Calculated properties

| compound | symmetry | case | method | remark | result |
|---|---|---|---|---|---|
| Ca4GeS5 | - | (100) film, about 9 Å thick (on the ordered crystal's own axes), with Zn for the outermost Ca | DFT (r2SCAN) | - | ionization potential 5.59 eV |
| Rh5 V1 | Cmmm | (010) face, 16.9 Å slab | hybrid DFT (HSE06) | - | calculated band gap 0.00 eV |
| full-Heusler TiRu2Ge | - | (110) face, 8.5 Å slab | DFT (r2SCAN) | - | work function 4.34 eV |
| Au4 Ca1 Pd2 | I4/mmm | (101) face, 12.7 Å slab | DFT (r2SCAN) | - | mean distance to the nearest neighbour 2.773 Å; distance between the film's outermost nuclei 11.01 Å; shortest distance between two atoms 2.707 Å |
| ordered GeSe0.5Te0.5 | P21/m | - | GW (G0W0 from r2SCAN) | - | calculated band gap 0.35 eV |
| Ag1 Al3 Co2 | P4/mmm | (110) face, 10.0 Å slab | DFT-LDA | doubtful: it includes the strain energy of another functional's geometry | surface energy 1.98 J/m² |
| K1 Nb3 O9 Rb2 | P3m1 | - | DFT (PBEsol) | - | elastic constant C44 28.99 GPa; Poisson's ratio (Hill average) 0.354; longitudinal speed of sound in a polycrystal 5.521 km/s; transverse speed of sound in a polycrystal 2.621 km/s; elastic Debye temperature 371.2 K |
| Ba2 Ca1 O6 Se1 | Fm-3m | - | SCAN+rVV10 | - | calculated widest gap near the Fermi level 2.876 eV; calculated gap between filled and empty levels 2.876 eV |
| O1 S1 Sc2 Zr6 | Fm-3m | - | MS-PBEl | - | formation energy -0.87 eV per atom |
| Ag1 Au3 Pt4 W4 | I4mm | - | PET-MAD-S 1.6 (machine-learned potential) | - | formation energy -0.06 eV per atom |
| Mn2 S6 Ta1 | C2/m | point defect V_{Mn} (q = 0), 27 atoms per supercell | r2SCAN+rVV10 | - | mean outward shift of the defect site's first shell of neighbours 0.026 Å; largest shift of a host atom 0.298 Å |
| Se3 Y2 | R-3c | - | PET-OMat-S (machine-learned potential) | - | shear modulus (Hill average) 21.41 GPa; Young's modulus (Hill average) 57.20 GPa; elastic constant C11 85.31 GPa; elastic constant C12 49.01 GPa; elastic constant C13 43.41 GPa; elastic constant C33 81.48 GPa |